First-principles data

initially bare Mo(100), after adsorbing 20.2 H per nm², 0.79 nm² cell | r²SCAN+rVV10 (remark: r2SCAN+rVV10's magnetism here may be an artefact) | mean Bader charge (added H bonded to 2 Mo): -0.38 e | mean H-Mo bond length (added H bonded to 2 Mo): 1.852 Å
gas-phase abstraction pathway from ReCl5 + CH3 to ReCl4 + CH3Cl | PW6B95-D3(BJ)//ωB97X-D3(BJ) (remark: the same calculation in ωB97M-V missed its lab check on transition metals' reaction enthalpies; strong spin-orbit coupling is left out) | reaction enthalpy at 298 K: -88.6 kJ/mol
one Cl atom replacing one O atom in a-InGaZnO4 at a reduced density of 5.24 g/cm³, site mean | DD-PBE0 + transition-state theory with r²SCAN prefactors (remark: a learned potential made the glass; not checked against measurements; only 4 of 8 sites gave a value; a lower hop is often missed; one hop doesn't show how mobile it is) | log10 of the lowest-barrier hop's rate per second (charge +1, Cl moves to another place, at 100 °C): -7.6 | log10 of the lowest-barrier hop's rate per second (charge +1, Cl moves to another place, at 250 °C): -1.7 | log10 of the lowest-barrier hop's rate per second (charge +1, Cl moves to another place, at 400 °C): 1.6
second transition state in the aqueous cleavage of the Ge-O bond of Ge(OH)F2-OSiH3 (a cluster model of SiGe's oxide) by H2O2 (keeping its O-O bond), 3 further explicit waters, etchant at 1 mol/L, associative path; at this point: H transfer | ωB97M-V/SMD//B3LYP-D4 | Ge-O Wiberg bond order (bond to the leaving group): 0.69 | intrinsic atomic orbital charge on the central Ge: 1.83 e | intrinsic atomic orbital charge on the leaving O: -0.96 e